Computed values

[r²SCAN] KGdGe2O6 (C2/c): effective mass of electrons = 0.49 m_e
[r²SCAN+U] RbMgUBr6 (P-31c): effective mass of electrons = 6.30 m_e
[r²SCAN] YScNi2Sb2 (Pm): effective mass of electrons = 0.72 m_e
[r²SCAN] Li2ZnSnS4 (Pc): effective mass of electrons = 0.48 m_e
[r²SCAN+rVV10] C14H12FeN2O6 (C2/c): effective mass of electrons = 6.40 m_e
[r²SCAN] Ho2Te4O11 (C2/c): effective mass of electrons = 2.30 m_e
[r²SCAN+rVV10] VN3S2Br2 (P-1): effective mass of electrons = 9.10 m_e
[r²SCAN+rVV10] Na(H3PO4)(HSO4) (P21): effective mass of electrons = 0.53 m_e